Computed values

| Crystal | Case | Functional | Remark | Zr 3d5/2 core-level shift with respect to the substrate line [eV] | Initial-state contribution to the Zr 3d5/2 core-level shift relative to the substrate peak [eV] | Final-state term of ΔE_B(Zr 3d5/2) relative to the substrate peak [eV] |
|---|---|---|---|---|---|---|
| hydroxylated m-ZrO2(-111) slab with 4.5 bridge-bonded OH per nm² of surface | surface Zr atom (bonded to 6 O, and to O of the adsorbate; 1.5 Å below the adsorbate-free surface's top heavy atom) beside the adsorbed product of the step (O)2Zr(C5H5)(NMe2)* + H2O → (O)2Zr(C5H5)(OH)* + HNMe2 (earlier: ZrCp(NMe2)3 binds at O-H and loses NMe2 as HNMe2, then the grafted group loses NMe2 as HNMe2 to another O-H), surface concentration Γ = 0.75 nm⁻² | r2SCAN ΔSCF on r2SCAN+rVV10 geometries | its lab check passed, but had no case like this; the product may have lower forms; less sure for a transition metal in a compound | 0.05 | -0.03 | 0.08 |